Simulation summary

r2SCAN meta-GGA run on Zr5H6S4 [I4/mmm] finished: bulk modulus B0 = 124 GPa
r2SCAN+rVV10 run on Sc14Se6S15 [P21/m] finished: bulk modulus B0 = 64 GPa
r2SCAN meta-GGA run on LiYMg6 [P-43m] finished: bulk modulus B0 = 35 GPa
r2SCAN meta-GGA run on D022 Pt3Ta finished: bulk modulus B0 = 287 GPa
r2SCAN meta-GGA run on ZnLaCsTe3 [Cmcm] finished: bulk modulus B0 = 18 GPa
r2SCAN meta-GGA run on CoYSi2 [P63/mmc] finished: bulk modulus B0 = 135 GPa
r2SCAN meta-GGA run on GdSn22SbO48 [Cm] finished: bulk modulus B0 = 203 GPa
r2SCAN meta-GGA run on IrCo3Mn2Si2 [P-4m2] finished: bulk modulus B0 = 238 GPa
r2SCAN+rVV10 run on Al2InSb3 [Cc] finished: bulk modulus B0 = 54 GPa
DFT-LDA run on Rh3Ru3LaAs4 [P-6m2] finished: bulk modulus B0 = 219 GPa
r2SCAN+rVV10 run on W3TaCsSe2S6 [P63/mmc] finished: bulk modulus B0 = 40 GPa
r2SCAN+rVV10 run on Ca4LiB3N6 [Im-3m] finished: bulk modulus B0 = 94 GPa
r2SCAN meta-GGA run on Sc4Y3NaSi3Te [P4/nmm] finished: bulk modulus B0 = 61 GPa
r2SCAN meta-GGA run on Nb4Ti4Sc2NaN11 [P-3m1] finished: bulk modulus B0 = 243 GPa
r2SCAN meta-GGA run on Lu5Se6S2 [P4332] finished: bulk modulus B0 = 41 GPa
r2SCAN+U run on TiCu16Gd7O32 [P1] finished: bulk modulus B0 = 164 GPa